First-principles data

C16H14F3N5O [P21] was studied in r2SCAN + SOC, where its SOC-induced valence-band spin splitting equals 0.00 meV and its conduction-band spin splitting equals 0.00 meV.
Rb₆Au₂BrCl₃ [C2/m, no. 12] was studied in r2SCAN + SOC, where its SOC-induced valence-band spin splitting equals 0.00 meV, its VB spin-splitting coefficient α equals 0.00 eV Å, its conduction-band spin splitting equals 0.00 meV and its SOC-induced spin-splitting parameter α (conduction band) equals 0.00 eV Å.